First-principles data

single W atom adsorbed on monolayer MoSe2, not reacted with the substrate
functional: rev-vdW-DF2
remark: the same calculation in r2SCAN+rVV10 missed its lab check; rests on an intact structure that is metastable against reacting with the surface
binding energy against the free atom (positive if bound): 1.74 eV